Calculated properties

Within r2SCAN+rVV10, tricarbonyl(1,3-cyclohexadiene)ruthenium adsorbed on a full inhibitor layer of trimethoxy(propyl)silane (bound by Si(nPr)(OMe)3 → SiC5H13O2* + CH3O*; 1.7 per nm²), less one molecule per cell, on clean TiN(100) (1.78 nm² cell) is found to have a shortest distance from the molecule's O to the surface's Ti of 2.16 Å, a height of the precursor's Ru above the undisturbed layer's top heavy atom of -0.2 Å and a net Bader charge of the adsorbed molecule of -0.81 e.